Computed values

| formula | space group | case | method | result |
|---|---|---|---|---|
| tetragonal Na₂In | I4/mcm | - | DFT-PBEsol | density 2.865 g/cm³; mean distance to the nearest neighbour 3.191 Å; lattice constant a 7.945 Å; lattice constant c 5.905 Å; mean distance from the In site to its 10 nearest neighbours 3.239 Å |
| rhombohedral ordered Ga₀.₇₅Al₀.₂₅P | R3m | lattice fixed to that of Ga₃AlAs₄ | DFT-PBEsol | hole mass (harmonic mean over directions) 0.172 m_e |